We ran rSCAN on the (11-20) facet of rhombohedral thallium bismuth sulfide (TlBiS$_2$) in R-3m (8.2 Å thick layer) and found that its electron affinity (EA) is 3.20 eV.
We ran PBE on chalcopyrite silver aluminium sulfide and found that its static dielectric constant ε$_0$ is 8.4.
We ran vdW-DF-C09 on a two-dimensional structure of monoclinic ordered MoTe$_{1.5}$S$_{0.5}$ in Cm (2 monolayers) (remark: doubtful) and found that its electron affinity (EA) is 4.68 eV.
When a neutral vacancy on the As sublattice (VAs) (site 5 of 5) in orthorhombic In$_3$Al$_3$PAs$_5$ in Pmm2 (calculated in a cell of 24 atoms) is calculated with PBE+D3 (remark: doubtful), the total spin magnetic moment of the cell is 0.406 μB and the max. atomic spin moment m$_s$ is 0.090 μB.
We ran PBEsol on the (001) facet of monoclinic TaGeSi in C2 (6.7 Å thick layer) and found that its DOS within ~0.2 eV of E$_F$ is 0.774 states/eV per atom.
When the (10-10) facet of trigonal PdCo$_2$Si$_6$ in P-3m1 (13.1 Å thick layer) is calculated with r²SCAN, the average nearest-neighbor distance is 2.281 Å, the height difference between the highest and lowest nuclei in the film is 11.98 Å and the shortest interatomic distance is 2.204 Å.
When a Br substitutional on Se (BrSe) (site 1 of 3) in trigonal ordered GaTe$_{0.25}$Se$_{0.75}$ in P3m1 (+2.4% biaxial strain in the (0001) plane, 1/12 doping) is calculated with PBE+D3(BJ) (remark: doubtful: the moment doesn't fit the electron count, so bands are partly filled on this k-mesh), the total spin magnetic moment of the cell is 0.556 μB and the max. atomic spin moment m$_s$ is 0.027 μB.
We ran PBE on the (100) facet of orthorhombic manganese phosphide (MnP) in Pnma (10.4 Å thick layer) (remark: doubtful) and found that its DOS within ~0.2 eV of E$_F$ is 0.938 states/eV per atom.
We ran PBE+D3(BJ) on ReMo3S8 in Cm and found that its cell volume per atom is 16.9 Å^3/atom.
When the (001) surface of α-NaVO3 in C2/c (8.4 Å film) is calculated with PBE, the IP is 6.55 eV.
When a sheet of 2H-TaS2 in P63/mmc (4 layers) is calculated with vdW-DF-cx, the cleaving energy is 0.47 J m-2.
We ran PBE on the (10-10) facet of hexagonal dihafnium sulfide (Hf$_2$S) in P6$_3$/mmc (8.7 Å thick layer) (remark: doubtful: it includes the strain energy of another functional's geometry) and found that its surface energy per unit area is 2.19 J m-2.
We ran PBEsol on the (0001) surface of beta-Si3N4 in P63/m (5.9 Å film) (remark: doubtful: it includes the strain energy of another functional's geometry) and found that its surface energy per unit area is 2.89 J m-2. Experimentally, Si3N4 (phase not stated) has a mean surface energy of 1.8 J/m² (clean powder).
We ran rVV10 on a two-dimensional structure of rhombohedral carbon (C) in R-3m (4 monolayers) and found that its average nearest-neighbor distance is 1.426 Å, its thickness between the outermost atoms is 10.57 Å and its mean layer spacing is 3.525 Å.
We ran PBE on the (10-10) facet of rhombohedral TaTiB$_2$ in R-3m (5.6 Å thick layer) and found that its average nearest-neighbor distance is 2.082 Å, its height difference between the highest and lowest nuclei in the film is 5.725 Å and its shortest interatomic distance is 1.734 Å.
When a neutral Mo self-interstitial ($\mathrm{Mo_{i}}$) in trigonal ordered W$_{0.5}$Mo$_{0.5}$S$_2$ in P-3m1 (calculated in a cell of 48 atoms) is calculated with optB86b-vdW (remark: doubtful: the moment doesn't fit the electron count, so bands are partly filled on this k-mesh), the total spin magnetic moment of the cell is 0.845 μB and the max. atomic spin moment m$_s$ is 0.276 μB.
When the (0001) facet of rhombohedral BaPb$_3$ in R-3m (5.7 Å thick layer) is calculated with r²SCAN, the work function Φ is 2.57 eV.
When the (001) facet of tetragonal In$_2$Ga in I4/mmm (18.9 Å thick layer) is calculated with PBEsol, the average nearest-neighbor distance is 3.061 Å, the height difference between the highest and lowest nuclei in the film is 17.08 Å and the shortest interatomic distance is 3.049 Å.
We ran r²SCAN on the (110) facet of rock-salt scandium nitride (9.6 Å thick layer) and found that its IP is 3.55 eV.
When cubic Si$_7$C in P-43m is calculated with PBEsol, the polycrystalline longitudinal elastic wave velocity v$_l$ is 8.992 km s⁻¹, the polycrystalline shear wave velocity is 5.268 km s⁻¹ and the Debye temperature from elastic constants is 673.1 K.
We ran MACE-MPA-0+D3(BJ) (machine-learned potential) on Ga8Se5S3 in P3m1 and found that its formation energy per atom is -0.64 eV/atom.
When monoclinic Cu$_2$NI in C2 is calculated with PBE+D4, the cell volume per atom is 19.9 Å^3/atom.
We ran MACE-MPA-0 (machine-learned potential) on a neutral O vacancy (site 2 of 3) in BaSrNb2O6 in P4/mmm (30-atom cell, from the pure elements) and found that its defect formation enthalpy ΔH$_f$ is 5.47 eV.
When a neutral vacancy on the O sublattice (VO) in cubic Ba$_2$PbTiO$_6$ in Fm-3m (calculated in a cell of 30 atoms) is calculated with PBE, the average outward breathing displacement of the defect's nearest neighbours is -0.147 Å and the largest displacement magnitude among host-lattice atoms is 0.465 Å.